crystal & functional & largest principal Born charge of Mo [e] \\
\hline
perovskite CaMoO$_{3}$ & derived from Berry phases for the Born charges (r²SCAN+U) & 6.39 \\